First-principles data

Calculations on gaseous Cu(acac)(PMe3) (name: (acetylacetonato)(trimethylphosphine)copper) with G0W0@ωB97X-D3(BJ)//ωB97X-D3(BJ) (remark: not checked against measurements) yield an EB of occupied level 19 (numbered from the HOMO, degenerate levels grouped) of 15.3 eV, an EB of occupied level 20 (numbered from the HOMO, degenerate levels grouped) of 15.3 eV, an EB of occupied level 21 (numbered from the HOMO, degenerate levels grouped) of 15.5 eV, an EB of occupied level 22 (numbered from the HOMO, degenerate levels grouped) of 15.8 eV, an EB of occupied level 23 (numbered from the HOMO, degenerate levels grouped) of 16.7 eV and an EB of occupied level 24 (numbered from the HOMO, degenerate levels grouped) of 18.3 eV. Calculations on an O atom (bonded to 3 Ga; 3.91 Å from the defect) at interstitial H (charge +1; as a hydroxyl; nearest metals Zn at 2.4 Å, Ga at 2.5 Å, Ga at 2.5 Å, In at 2.7 Å and In at 2.8 Å) in amorphous In-Ga-Zn oxide (In:Ga:Zn = 1:4:1) with LAK on r2SCAN geometries (remark: such values missed their lab check; a learned potential made the glass; the sign means little, as η is near 1) yield a C_Q (e²qQ/h) of ¹⁷O of 2.72 MHz. With r²SCAN, we obtain for a Ga atom (bonded to 4 O; 3.21 Å from the defect) at interstitial H (charge -1; as H on metal; nearest metals Ga at 1.5 Å, Zn at 2.3 Å, Ga at 3.1 Å, Ga at 3.2 Å and Ga at 3.2 Å) in a-In–Ga–Zn–O with cation ratio In:Ga:Zn = 1:2:1 (remark: such values missed their lab check; a learned potential made the glass; usually not the lowest form at this charge) a ⁷¹Ga quadrupole coupling constant (C_Q) of 23.7 MHz and a quadrupolar asymmetry parameter ηQ of 0.73. Calculations on SiH3SiH2SiH2 on Ni/Si-terminated NiSi(111) + 1.9 dmap/nm² precoverage (1.54 nm² cell, dmap: 1-dimethylamino-2-propoxide) with rev-vdW-DF2 (remark: the layer has a lower arrangement that the search missed) yield a shortest bond between an Si atom of the adsorbate and an Si atom of the surface of 2.37 angstrom, a maximum Si-H bond length within the adsorbate of 1.51 angstrom and a Si–Si bond distance in the adsorbate of 2.35 angstrom. With r2SCAN-D4/SMD//B3LYP-D4 with no outer waters, we obtain for the aqueous-phase ligand substitution step [Zr(H2PO4)(OH)(H2O)6]²⁺ + H3PO4 ⇄ [Zr(H2PO4)2(H2O)6]²⁺ + H2O (ligand, in any protonation state: phosphate) (remark: not checked against measurements, and ωB97M-V/SMD's mean absolute error on binding constants is 9.3 log units) a decadic logarithm of Keq at 25 °C of 8.0. Calculations on gaseous CuCp(PH3) (name: (cyclopentadienyl)(phosphine)copper) with binary-encounter-Bethe (BEB) theory on G0W0 levels//ωB97X-D3(BJ) (remark: not checked against measurements) yield a peak total electron-impact ionisation cross-section of 20.8 Å² and an electron ionization (EI) cross-section peak energy of 78 eV. With PBEsol ΔSCF on r2SCAN+rVV10 geometries, we obtain for a C atom (bonded to 3 H and N; C-N 1.52 Å) of intact adsorbed SiMe3(NMe2) on AlN(0001), with three F for every four top Al atoms (coverage 1.00 per nm²) (remark: its lab check passed, but had no case like this; the slab has an unscreened polarization field; the slab's own field lowers the top's lines by roughly 0.55 eV against the substrate's; a bond of the surface opens) an EB(C 1s) (adsorbate-free surface E_vac = 0, calibrated to one experimental line) of 290.89 eV. Calculations on a C atom (bonded to 3 F and C; one of 2 alike) of intact adsorbed hexafluoroacetylacetone (enol) on bare (10-10) face of GaN (adsorbed at an areal density of 1.01/nm²) with PBEsol ΔSCF on r2SCAN+rVV10 geometries (remark: its lab check passed, but had no case like this; at best metastable, as a reacted form is lower; less sure, as electrons probably drifted into a level that the hole pulls down) yield an EB(C 1s) (adsorbate-free surface E_vac = 0, calibrated to one experimental line) of 296.71 eV. With HSE06 ΔSCF on r2SCAN+rVV10 geometries, we obtain for a C atom (in C4H10AlO; bonded to 3 H and C; 1.4 Å above the adsorbate-free surface's top heavy atom) of the adsorbed product of the step O-H* + AlMe2(OiPr) → O-AlMe(OiPr)* + CH4 on chlorinated α-Al2O3(0001), with 5.1 terminal Cl and 5.1 bridging OH per nm² (coverage 0.73 per nm²) (remark: not checked against measurements; the product may have lower forms) a carbon 1s core-electron binding energy shift (ΔCEBE) relative to C bonded to 3 H and one C in gaseous (CH3)2AlOCH(CH3)2 of 0.54 eV. With HSE06 on r2SCAN+rVV10 geometries, we obtain for polar orthorhombic (Pca21) Hf0.5Zr0.5O2 with Ce on 12.5% of the cation sites ((111) film at -2% biaxial strain, one quasi-random Hf14Zr14Ce4O64 cell, lowest unconstrained path found for polarization reversal in 32 formula units) a computed E_gap (at the transition state) of 4.01 eV. With RPBE//r2SCAN+rVV10, we obtain for the reaction Ni* + 2 HCl(g) + 2 CO(g) → NiCl2(CO)2(g) + H2(g) at the added Ni atom (originally bonded to 3 Ni) on Ni(111) slab with an adatom (surface unit cell of 1.30 nm²) (remark: not checked against measurements) an overall reaction energy per atom removed of -1.73 eV. With ωB97M-V/SMD//B3LYP-D4 with no outer waters, we obtain for the aqueous [Ge(C9H6NO)(OH)4]⁻ ion (octahedral, singlet, ligand bound by 1 phenolic O and 1 ring N; ligand, in any protonation state: 8-hydroxyquinolinate) an E_HOMO of -7.886 eV, an E_LUMO (possibly a diffuse state) of 0.174 eV, an implicit solvation energy of -319.8 kJ mol⁻¹ and an electric dipole moment μ (centre-of-mass origin) of 16.29 D. Calculations on Mo substituting for Ge in tetragonal germanium dioxide (total magnetic moment 2 μB for q = 0 and 3 μB for q = -1) with HISS yield a mass-weighted structural difference ΔQ = (Σ mi ΔR_i²)^½ between charge states 0 and -1 of 0.89 amu^½ Å and a largest atomic displacement between the 0 and -1 charge states of 0.07 angstrom. With HISS, we obtain for Pt substituting for Zr in m-zirconia (total magnetic moment 1 μB for q = +1 and 0 μB for q = 0) (remark: the carrier changes its orbital on the way; the host also self-traps holes; from an extrapolated curve; such barriers missed their lab check, and real ones can be far lower) a height of the crossing point above the initial-state minimum in the configuration coordinate diagram, hole capture at q = 0 of 0.01 eV. With r2SCAN+rVV10, we obtain for a surface Si atom (bonded to H and 2 Si, and to P of the adsorbate; 1.5 Å below the adsorbate-free surface's top heavy atom) beside reacted PCl3 (split into Cl2P (on Si) and Cl (on Si)) on (2×1)-reconstructed Si(100) surface with one Si–OH and one Si–H per dimer, all Si–OH on the same side of the row (adsorbed at an areal density of 0.85/nm²) (remark: the surface is metastable, as it has a lower form; other products may be lower) a r(Si-H) of 1.50 angstrom, a d_min(Si–Si) of 2.35 angstrom, a maximum Si–Si bond length of 2.36 angstrom and a Si–P bond length to the adsorbate of 2.32 angstrom. Calculations on a Zn atom (bonded to 4 O; 3.72 Å from the defect) at interstitial H (charge -1; as a hydroxyl; nearest metals Zn at 2.4 Å, Zn at 2.4 Å, Zn at 2.7 Å, Zn at 2.7 Å and Zn at 3.0 Å) in non-crystalline In-Zn oxide of metal composition In:Zn = 1:5 with r²SCAN (remark: such values missed their lab check; a learned potential made the glass; it may ionize in a larger cell; metals trap two of the electrons, and in HSE06 such forms are almost never as stable as charge +1; includes a lasting rearrangement of the glass) yield a ⁶⁷Zn quadrupole coupling C_Q (eQV_zz/h) of -24.9 MHz and a quadrupolar asymmetry parameter ηQ of 0.71.